Calculated properties

formula	symmetry	theory	remark	result
Hg2 Mg1 Se5 Zn2	I-4m2, tetragonal	LAK	-	calculated energy gap 0.88 eV
Ru3 Si2 Zn1	P4/mmm, tetragonal	optB88-vdW	doubtful: it includes the strain energy of another functional's geometry	heat of formation -0.34 eV/atom